| crystal | space group | case | method | remark | work function Φ [eV] |
|---|---|---|---|---|---|
| CoNi2Si6 | Immm | (100) surface, 5.7 Å film | PBEsol | - | 4.93 |
| ordered Zr1.5Ti0.5N(010) surface | Amm2, orthorhombic | 15.4 Å thick film | LDA | - | 3.64 |
| hafnium(IV) telluride | - | two-dimensional (2D) nanosheet | PBEsol | - | 4.85 |
| Ta5Nb(100) surface | P2/m, monoclinic | 11.4 Å thick film | r²SCAN | - | 3.97 |
| AuSbS2 | P4mm, tetragonal | two-dimensional (2D) nanosheet, N = 3 layers | PBE+D3(BJ) | doubtful | 4.99 |
| TlInBi2(100) surface | Pmma, orthorhombic | 9.7 Å thick film | PBEsol | - | 3.86 |
| NbS | P-6m2 | (11-20) surface, 6.5 Å film | WC | - | 4.02 |
| ZrLi(100) surface | P4/nmm, tetragonal | 6.0 Å thick film | PBEsol | - | 3.13 |